Calculated properties

At the r²SCAN+D3(BJ) level, WSe3 (P6/mmm) shows an average volume per atom of 32 Å³/atom.

At the SevenNet-l3i5 (machine-learned potential) level, Sr3NbTi2O9 (P4/mmm) shows an average volume per atom of 13 Å³/atom.

According to GGA-PBE, LiAg2Pb (Fm-3m) has an average volume per atom of 20 Å³/atom.

According to GGA-PBE, Na2ZnHfO4 (C2/m) has an average volume per atom of 12 Å³/atom.

At the MACE-MPA-0 (machine-learned potential) level, MgNiO2 (P-3m1) shows an average volume per atom of 10 Å³/atom.

According to rev-vdW-DF2, PbC2O4 (P-1) (+1% biaxial strain in the (001) plane) has an average volume per atom of 13 Å³/atom.

At the PBE+D3(BJ) level, NdOI (P4/nmm) (at 8 GPa) shows an average volume per atom of 20 Å³/atom.

At the PET-OMat-S (machine-learned potential) level, Ga2PSb (R-3m) shows an average volume per atom of 21 Å³/atom.